Calculated properties

r²SCAN+rVV10 gives C$_{14}$H$_{11}$CrNO$_2$ (P-1) a volume of 9.5 Å³ per atom.
DFT-r2SCAN predicts that MgPuF$_6$ (Fm-3m) has a volume of 17.8 Å³ per atom.
r²SCAN+U gives Bi$_2$CuF$_{11}$ (P-1) a volume of 14.3 Å³ per atom.
r²SCAN+rVV10 gives SrLaAuTe2S (Cmcm) a volume of 28.9 Å³ per atom.
r²SCAN+rVV10 gives Zr$_2$Br$_3$Cl$_3$ (Pm) a volume of 28.7 Å³ per atom.
r²SCAN+U predicts that BaLaCrTiO$_6$ (F-43m) has a volume of 12.2 Å³ per atom.
DFT-r2SCAN predicts that U3PuN4 (Cmmm) has a volume of 14.9 Å³ per atom.
DFT-r2SCAN predicts that La$_2$Zn$_3$InAl$_4$ (P-4m2) has a volume of 20.8 Å³ per atom.
DFT-r2SCAN predicts that PdPt$_4$Zn$_5$ (P4/mmm) has a volume of 14.1 Å³ per atom.
r²SCAN+U predicts that TlPbCeCl$_6$ (P-31c) has a volume of 35.2 Å³ per atom.
DFT-r2SCAN gives Sr$_2$CoCuSn$_4$ (Amm2) a volume of 25.2 Å³ per atom.
DFT-r2SCAN predicts that BeAm$_2$Si$_2$O$_7$ (P-42$_1$m) has a volume of 12.6 Å³ per atom.
DFT-r2SCAN predicts that LaNi$_2$Si$_2$N (I4/mmm) has a volume of 14.4 Å³ per atom.
DFT-r2SCAN predicts that Sr$_3$Zn$_2$In$_9$ (Immm) has a volume of 26.5 Å³ per atom.
DFT-r2SCAN gives CeSm2ErN4 (P2/m) a volume of 15.6 Å³ per atom.
DFT-r2SCAN predicts that PdAu$_5$Zn$_6$ (Cmmm) has a volume of 15.3 Å³ per atom.